Calculated properties

Compound	System	Functional	Remark	Result
the reaction Ir(CH2CHCH2)2* → Ir(CH2CHCH2)* + CH2CHCH2* on Ir(100)	-	rev-vdW-DF2	this method missed its lab check; close to its periodic image, so may depend on the cell's size; an earlier saddle may be higher	activation energy from the adsorbed reactant 0.26 eV
Rh(CH2CHCH2)3(a) → Rh(CH2CHCH2)2(CH2CHCH)(a) + H(a) on the Rh(111) surface with a preadsorbed hydrogen density of 5.1 atoms/nm²	simulation cell of 1.57 nm² in the surface plane	r²SCAN+rVV10//rev-vdW-DF2	the same calculation in rev-vdW-DF2 missed its lab check on clean surfaces' barriers; the barrier may be far too high, as the path may not begin at the reactant's lowest pose; the barrier may be too low, as DFT didn't follow the whole path; the slab's lower magnetic state isn't used	activation energy from the adsorbed reactant 1.21 eV; difference in gas-referenced transition-state energy between the covered and clean surfaces (covered − clean) 0.05 eV
reaction Al(CH3CH(CH2)CH3)(acac)* → Al(acac)* + CH3CH(CH2)CH3* on Al-terminated NiAl(100)	acac: acetylacetonate	rev-vdW-DF2	this method missed its lab check	activation energy from the adsorbed reactant 1.38 eV
reaction Ru(CH2CHCHCH2)(PhEt)* → Ru(PhEt)* + CH2CHCHCH2* on Ru(10-15) precovered with 5.9 NH per nm²	1.69 nm² cell, PhEt: ethylbenzene	r²SCAN+rVV10//rev-vdW-DF2	the same calculation in rev-vdW-DF2 missed its lab check on clean surfaces' barriers; the layer rearranges into a higher form than its reference, and a lower one may exist; the search may have missed a lower arrangement of the layer	activation energy from the adsorbed reactant 0.49 eV; ETS − E(gas-phase reactant) -2.73 eV
the reaction Cu(dmap)2* → Cu(dmap)* + dmap* on Al-terminated θ-CuAl2(001) precovered with 16.4 H per nm²	1.83 nm² cell, dmap: 1-dimethylamino-2-propoxide	rev-vdW-DF2	this method missed its lab check on clean surfaces' barriers; the surface itself rearranges; a bond is so stretched that an adsorbate may be little more than its pieces; the layer rearranges into a higher form than its reference, and a lower one may exist; an adsorbed state may be short-lived; it may split as it lands; may include a further rebuilding of the surface	activation energy from the adsorbed reactant 0.09 eV
the reaction Ru(dmbd)(CO)3* → Ru(dmbd)(CO)2* + CO* on Al-terminated RuAl(100) precovered with 16.1 H per nm²	1.61 nm² cell, dmbd: 2,3-dimethylbutadiene	optB88-vdW//rev-vdW-DF2	the same calculation in rev-vdW-DF2 missed its lab check on clean surfaces' barriers; the barrier may be too high, as the path starts above the reactants' lowest state; the saddle has no imaginary mode on a rigid slab	activation energy from the adsorbed reactant 0.90 eV; ETS − E(gas-phase reactant) -1.57 eV; difference in gas-referenced transition-state energy between the covered and clean surfaces (covered − clean) -0.88 eV
HCHO* → HCO* + H* on Mo(110) precovered with 10.7 F/nm²	simulation cell of 1.12 nm² in the surface plane	rev-vdW-DF2	this method missed its lab check on clean surfaces' barriers; the layer rearranges into a higher form than its reference, and a lower one may exist; the layer has a lower arrangement that the search missed	activation energy from the adsorbed reactant 0.45 eV; reverse Ea relative to isolated adsorbed products 0.92 eV
the reaction Co(tmeda)Cl2* → Co(CH3N(CH2)CH2CH2N(CH3)CH3)Cl2* + H* on Si-terminated CoSi2(111) precovered with 2.7 N(CH3)2 per nm²	1.49 nm² cell, tmeda: tetramethylethylenediamine	r²SCAN+rVV10//rev-vdW-DF2	the same calculation in rev-vdW-DF2 missed its lab check on clean surfaces' barriers; a bond is so stretched that an adsorbate may be little more than its pieces; includes a transfer of charge that depends on the cell, and is probably overstated; further bonds break past the saddle	activation energy from the adsorbed reactant 1.97 eV